- AlB3N3P (Pmm2, no. 25): HSE06@PBE theoretical smallest direct gap 2.599 eV
- ordered Ge0.25Si0.75O2 (C2, no. 5): LAK theoretical smallest direct gap 5.532 eV